{"compound": "Sr2In2AlPb", "space_group": "P3m1", "system": "+2.4% uniaxial strain along [1-100]", "method": "DFT (PBE)", "a [angstrom]": 5.068, "ρ [g/cm³]": 5.735, "mean nearest-neighbour (NN) spacing [angstrom]": 3.116, "shortest Pb nearest-neighbour distance [angstrom]": 3.073, "longest Pb bond length in the first coordination shell [angstrom]": 3.425, "average strain perpendicular to the loading direction [%]": -1.094}
{"compound": "GeSi₂", "space_group": "Cm, monoclinic", "method": "DFT (PBEsol)", "a [angstrom]": 16.99, "lattice parameter b [angstrom]": 3.903, "unit cell dimension c [angstrom]": 7.801, "ρ [g/cm³]": 3.398, "mean nearest-neighbour (NN) spacing [angstrom]": 2.375, "β (conventional cell) [degrees]": 103.2}
{"compound": "MnCoB₂", "space_group": "Pmn2₁, orthorhombic", "system": "-2.4% strain applied along the [001] axis", "method": "DFT (PBE)", "a [angstrom]": 3.038, "lattice parameter b [angstrom]": 5.357, "unit cell dimension c [angstrom]": 3.916, "ρ [g/cm³]": 7.061, "mean nearest-neighbour (NN) spacing [angstrom]": 1.959, "shortest B nearest-neighbour distance [angstrom]": 1.821}
{"compound": "hexagonal YAlO3", "space_group": "P63/mmc", "system": "+1.5% biaxial strain in the (11-20) plane", "experimental value": "YAlO3 (orthorhombic, Pnma): density 5.35 g/cm³ (single crystal, undoped); unstrained YAlO3 ((1,0)-type, P63/mmc): a = 3.68, c = 10.52 Å", "method": "DFT (PBE)", "a [angstrom]": 3.503, "unit cell dimension c [angstrom]": 11.64, "ρ [g/cm³]": 4.467, "mean nearest-neighbour (NN) spacing [angstrom]": 1.956, "shortest O nearest-neighbour distance [angstrom]": 1.840, "longest O bond length in the first coordination shell [angstrom]": 2.042}
{"compound": "RuCo₃Si₈", "space_group": "Cmmm, orthorhombic", "system": "(001) biaxial strain, ε = -2.25%", "method": "DFT (PBEsol)", "a [angstrom]": 7.406, "lattice parameter b [angstrom]": 10.70, "unit cell dimension c [angstrom]": 3.874, "ρ [g/cm³]": 5.438, "mean nearest-neighbour (NN) spacing [angstrom]": 2.282, "shortest Ru nearest-neighbour distance [angstrom]": 2.392}
{"compound": "SnGeSe₄", "space_group": "P2₁/c, monoclinic", "method": "DFT (PBEsol)", "a [angstrom]": 6.768, "lattice parameter b [angstrom]": 6.649, "unit cell dimension c [angstrom]": 6.906, "ρ [g/cm³]": 5.449, "mean nearest-neighbour (NN) spacing [angstrom]": 2.563, "β (conventional cell) [degrees]": 95.95}
{"compound": "Sr₂F₃Cl", "space_group": "R3m, rhombohedral", "system": "P = 2 GPa", "method": "DFT (PBE)", "a [angstrom]": 4.127, "unit cell dimension c [angstrom]": 24.18, "ρ [g/cm³]": 3.739, "mean nearest-neighbour (NN) spacing [angstrom]": 2.509, "mean first-shell distance at the Sr site [angstrom]": 2.509}
{"compound": "Sr₃Pt₂S₇", "space_group": "C2/m, monoclinic", "system": "P = 1 GPa", "method": "DFT (PBEsol)", "a [angstrom]": 6.520, "lattice parameter b [angstrom]": 6.519, "unit cell dimension c [angstrom]": 12.41, "ρ [g/cm³]": 5.727, "mean nearest-neighbour (NN) spacing [angstrom]": 2.517, "mean bond length between the Pt site and its 6 nearest neighbours [angstrom]": 2.399}